First-principles data

## CoLi7 [Fm-3m]
PBEsol+SOC results
remark: not the ground state
electronic density of states near the Fermi level (within about 0.2 eV): 0.638 states/eV per atom
largest local magnetic moment (spin contribution): 1.312 Bohr magnetons
largest orbital moment magnitude on any atom: 0.179 Bohr magnetons

## Fe3CoSi4 [R3]
OFR2 results
electronic density of states near the Fermi level (within about 0.2 eV): 0.718 states/eV per atom
spin polarization near the Fermi level: -17.64 %
largest local magnetic moment (spin contribution): 0.817 Bohr magnetons